DFT results

compound; space group; case; method; remark; isotropic hyperfine constant a(²⁹Si) [MHz]; ²⁹Si anisotropic hyperfine parameter b (with A∥ = a + 2b) [MHz]
4H-SiC; P63mc; C on Si's site next to P on Si's site, 4H polytype, charge 0, spin 1/2, on the quasi-cubic site of Si and the quasi-cubic site of Si, about C1 symmetry, nucleus: Si with 4 C at 1.88 to 1.93 Å, 3.03 Å from the atom with the most spin; DD-PBE0 on HSE06 geometries; "this charge is never the stable one; the isotropic part lacks core polarization"; -23.4; -1.61